Calculated properties

Within r²SCAN+rVV10, Cs2NaP7 (space group Cc) is found to have a calculated Eg of 2.25 eV.

Within r²SCAN+rVV10, Cu2GeTe3 (copper germanium telluride) (space group Imm2) is found to have a calculated Eg of 0.00 eV.

BaSrTiO4 (space group C2/m) was studied in DD-r²SCANH with spin-orbit coupling, where its calculated Eg equals 6.54 eV.

Within HSE06+D3, BiSBr (bismuth sulfobromide) (space group Pnma) is found to have a calculated Eg of 2.63 eV. As measured, BiSBr (Pnma) has an optical gap of 1.96 eV (optical absorption).

Within DFT (PBE), UPd2Al3 (space group P6/mmm) is found to have a calculated Eg of 0.00 eV. Measurements on UPd2Al3 (P6/mmm) find a band gap of 0 eV (a metal, no gap).

Within HSE06 hybrid DFT, BaSi (space group Cmcm) is found to have a calculated Eg of 0.00 eV.

Within r2SCAN meta-GGA, KSn2Cl5 (space group I4/mcm) is found to have a calculated Eg of 3.25 eV.

Within HSE06 hybrid DFT, kuznetsovite (Hg3(AsO4)Cl) is found to have a calculated Eg of 3.34 eV.

CsMgAlF6 (space group Imma) was studied in HSE06 hybrid DFT, where its calculated Eg equals 9.34 eV.

Within r²SCAN+D4, As2S3IBr2 (space group P1) is found to have a calculated Eg of 1.13 eV.

RbAuO (space group I4/mmm) was studied in HSE06 hybrid DFT, where its calculated Eg equals 2.76 eV.

Within HSEsol, PbBrCl (lead bromochloride) (space group Pnma) is found to have a calculated Eg of 4.29 eV.